Calculated properties

According to r2SCAN, Ce3RhPt2InPb2 (Amm2) has a states at the Fermi level per eV per atom of its element (Pb 6s) of 0.015 and a states at the Fermi level per eV per atom of its element (Pb 6p) of 0.38.